With DFT (LDA), we obtain for a nanosheet of hexagonal gallium(II) sulfide (1-layer) (remark: doubtful) a hole mass (harmonic mean over directions) of 3.150 m_e.
Calculations on a neutral S vacancy (V_S) (site 1 of 3) in trigonal NbWS3Se (space group P3m1, #156) (24-atom cell, chemical potentials of the pure elements) with vdW-DF (remark: doubtful: it includes the strain energy of another functional's geometry) yield a formation energy of 3.12 eV.
Calculations on a (100)-cut slab of WRuO4 (t_film ≈ 10 Å, surface ∥ parent {110}_tet, S replacing the outermost O) with DFT (LDA) yield a net magnetic moment of 0.11 μB per atom.
Calculations on orthorhombic SnGeO4 (100) (space group Cmmm, #65) (6.5 Å thick film) with DFT (PBEsol) yield an ionization potential of 8.18 eV.
With DFT (LDA), we obtain for Sb on the Se site (Sb_Se) (site 1 of 2) in monoclinic tungsten sulfoselenide (space group C2/m, #12) (sublattice concentration 1/8) (remark: doubtful: the moment doesn't fit the electron count, so bands are partly filled on this k-mesh) a net spin moment of the cell of 0.554 μB and a largest spin moment on one atom of 0.081 μB.
Calculations on Cu on the Fe site (Cu_Fe) (next to 8 Co and 4 Pt) in tetragonal Fe2Co3Pt3 (space group P-4m2, #115) (x_Cu = 25%) with DFT (r2SCAN) yield a density of states within about 0.4 eV of the Fermi level of 0.609 states/eV per atom, a spin polarisation near the Fermi level of -53.65 %, a net spin moment of the cell of 22.9 μB and a largest spin moment on one atom of 3.271 μB.
Calculations on a neutral Au interstitial (Au_i) in triclinic AuSn2Sb2 (space group P-1, #2) (30-atom cell, chemical potentials of the pure elements) with DFT (PBEsol) yield a formation energy of 0.66 eV.
Calculations on Y2InAlO6 (space group R3) with SevenNet-0 (machine-learned potential) yield an elastic constant C44 of 62.02 GPa, a highest zone-centre vibration of the computed cell of 620.7 cm⁻¹, an energy of mixing from Y3AlO6 and In3AlO6 in the R3 structure of -21.57 meV/atom, a Poisson's ratio (Hill average) of 0.292, a longitudinal speed of sound in a polycrystal of 6.152 km/s and a transverse speed of sound in a polycrystal of 3.336 km/s.
Calculations on rhombohedral InGaSb2 (space group R3m, #160) with DFT (r2SCAN) (remark: doubtful) yield a density of states within about 0.4 eV of the Fermi level of 0.030 states/eV per atom.
Calculations on tetragonal WGeSi (100) (space group I4mm, #107) (9.8 Å thick film) with DFT (LDA) yield a density of states within about 0.2 eV of the Fermi level of 0.571 states/eV per atom.
With HSE06@PBE, we obtain for zinc-blende SiGe (110) (5.9 Å thick hydrogen-passivated film) an ionization potential of 5.05 eV.
With DFT (PBEsol), we obtain for a neutral S interstitial in SrMg2CS (space group P3m1) (30-atom cell) a theoretical widest gap near the Fermi level of 0.951 eV and a theoretical gap between filled and empty levels of 0.951 eV.